We ran HSE06 on the (100) surface plane of InAl2As3 [Cmc21] (slab thickness = 12.3 Å) and found that its electron affinity (EA) is 3.7 eV.
When Y on the Zr site in Zr2PdAl3 [R-3m] (1/8 substitution) is calculated with LDA, the energy of substitution is 0.2 eV.